First-principles data

When Sn3Ge (space group P-4m2) (face: (1 0 3)) is calculated with r2SCAN+rVV10, the area-averaged γ of the equilibrium crystal shape (ECS) is 0.82 J/m^2, the area fraction of the dominant facet family in the Wulff shape is 22 %, the equilibrium crystal shape (ECS) flatness is 1, the elongation of the equilibrium morphology is 1, the sphericity Ψ of the equilibrium particle shape is 0.98 and the E$_{form}$ (5 nm NP) is 0.237 eV/atom.
When Cd2 Pd1 Sr1 (space group Cmcm, no. 63) is calculated with DFT-r2SCAN, the mass density is 7.23 g/cm³, the energy above the convex hull of competing phases is -12 meV atom⁻¹, the cohesive energy (E$_{coh}$) is 2.53 eV/atom and the N(E$_F$) is 0.55 per eV per atom.
We ran DFT-r2SCAN on Sc1 Sn1 Te3 (space group P2$_1$/m, no. 11) and found that its compression modulus is 21 GPa.
We ran DFT-r2SCAN on Nb3 O10 Sr4(0 0 1) surface (space group I4/mmm, no. 139) and found that its work function is 2.08 eV.
In the lab, Ba1 O6 Ta2 (tetragonal, P4/mbm) shows a band gap of 3.8 eV. When Ba1 O6 Ta2 (space group P-31m, no. 162) is calculated with DFT-HSE06, the calculated minimum direct energy gap is 6.16 eV.
When Al1 Nb6 Sb1 (space group Pm-3, no. 200) is calculated with DFT-r2SCAN (remark: the magnetic order is undecided), the total magnetic moment per atom is 0.16 μB/atom.
When Al31 Bi16 Sb16 Ti1 (space group C2, no. 5) is calculated with HSEsol, the V/N is 30.0 Å³/atom.
We ran r2SCAN+rVV10 on BiVSb14Te24 (space group Cm) (remark: the magnetic order is undecided) and found that its largest atomic magnetic moment is 2.37 μB, its J$_s$ is 0.02 T, its magnitude of the spin polarisation P at the Fermi energy is 70 % and its energy advantage of parallel spin alignment over the best alternative arrangement is 3 meV per magnetic atom.